With optPBE-vdW, we obtain for Ti₃Sn₂N₅ [C2/m, #12] a density of electronic states g(E) within roughly 0.2 eV on either side of the Fermi level of 0.483 states/eV per atom.

With AM05, we obtain for Mg₂Cu [Fm3̄m, #225] a density of electronic states g(E) within roughly 0.2 eV on either side of the Fermi level of 0.459 states/eV per atom and an average vF of 9.712 10⁵ m/s.

Calculations on CaMnPH [P6₃mc, #186] with AM05 (remark: not the ground state) yield a density of electronic states g(E) within roughly 0.2 eV on either side of the Fermi level of 0.509 states/eV per atom, a spin polarization around the Fermi energy of 2.21 % and a largest local magnetic moment (spin contribution) of 2.535 μ_B.

Calculations on Ti₄RuAu [P4/mmm, #123] (+3.6% [001] uniaxial strain) with PBEsol yield a density of electronic states g(E) within roughly 0.2 eV on either side of the Fermi level of 0.588 states/eV per atom and an applied uniaxial stress (σ > 0 for tension) of 4.244 GPa.

With r2SCAN+rVV10, we obtain for TaMoCo₃Cu [R3m, #160] a density of electronic states g(E) within roughly 0.2 eV on either side of the Fermi level of 0.910 states/eV per atom, a spin polarization around the Fermi energy of -7.40 % and a largest local magnetic moment (spin contribution) of 1.886 μ_B.

Calculations on Zr₂HgAl [P4/mmm, #123] with HSE06 yield a density of electronic states g(E) within roughly 0.2 eV on either side of the Fermi level of 0.482 states/eV per atom and an average vF of 6.220 10⁵ m/s.

With LDA (VWN), we obtain for Nb₂V₃Mo [R3̄m, #166] ((0001)-plane biaxial strain: -3%) (remark: doubtful: the average over energy may be far from the value at the Fermi level itself, and can even change the other way) a density of electronic states g(E) within roughly 0.2 eV on either side of the Fermi level of 0.751 states/eV per atom.

With PBEsol, we obtain for Y2SnN [P63/mmc] a density of electronic states g(E) within roughly 0.2 eV on either side of the Fermi level of 0.297 states/eV per atom, a G_VRH of 63.71 GPa, a VRH-averaged elastic modulus E of 157.9 GPa, a C11 of 180.3 GPa, a C12 of 55.31 GPa and a C13 of 60.22 GPa.

Calculations on CoPdNiSi6 [P3m1] with LDA yield a density of electronic states g(E) within roughly 0.2 eV on either side of the Fermi level of 0.215 states/eV per atom.

Calculations on V₅MnFe₄ [P4/mmm, #123] with MGGAC (remark: doubtful) yield a density of electronic states g(E) within roughly 0.2 eV on either side of the Fermi level of 0.752 states/eV per atom, a spin polarization around the Fermi energy of 39.39 % and a largest local magnetic moment (spin contribution) of 1.986 μ_B.

Calculations on ZrRh₆Al [P4/mmm, #123] ((001)-plane biaxial strain: +2%) with BLYP yield a density of electronic states g(E) within roughly 0.2 eV on either side of the Fermi level of 0.799 states/eV per atom.

Calculations on SbBS [R-3m] (on the lattice of SbBSe) with HISS yield a density of electronic states g(E) within roughly 0.2 eV on either side of the Fermi level of 0.101 states/eV per atom.